DFT results

[r2SCAN meta-GGA] orthorhombic TaSi3CGe3 in Pmm2: formation energy = 0.26 eV/atom
[GGA-PBEsol] BaSr3Sn2S8 in C2: formation energy = -1.46 eV/atom
[DFT-LDA] La2AsTe in P4/mmm (remark: without LO-TO splitting): highest zone-center phonon = 183 cm-1
[GGA-PBEsol] hexagonal ScPtGa in P-62m: bulk modulus = 137 GPa
[SevenNet-0 (machine-learned potential)] orthorhombic CaInGa2 in Cmcm: lowest optical phonon at the zone centre (negative if imaginary) = 49.21 cm⁻¹
[GGA-PBEsol] triclinic B6As3PSb2 in P1: volume = 14.5 Å³/atom
[GGA-PBEsol] KN3 in R-3m: static dielectric constant = 4.5 [measured: KN3 (I4/mcm): static permittivity 6.9]
[HSE06 hybrid DFT] orthorhombic Ga3AlPAs3 in Pmm2, +1.5% biaxial strain parallel to (001), zero out-of-plane strain: computed smallest direct gap = 1.712 eV
[BEEF-vdW] SrCuGe in P63/mmc: volume = 24.4 Å³/atom
[MACE-MPA-0 (machine-learned potential)] Sr2CuAuO4 in P4/mmm: shear modulus (Hill average) = 22.58 GPa, Young's modulus (Hill average) = 61.52 GPa, elastic constant C11 = 158.4 GPa, elastic constant C12 = 44.59 GPa, elastic constant C13 = 45.10 GPa, elastic constant C33 = 98.26 GPa
[GGA-PBEsol] tetragonal AuCuHgGeS4 in I-4: volume = 20.8 Å³/atom
[HSE06 hybrid DFT] rhombohedral PbBi2TiO6 in R3: density = 8.192 g/cm³, mean distance to the nearest neighbour = 2.079 Å, lattice constant a = 5.902 Å, lattice constant c = 15.50 Å, mean distance from the Ti site to its 6 nearest neighbours = 2.018 Å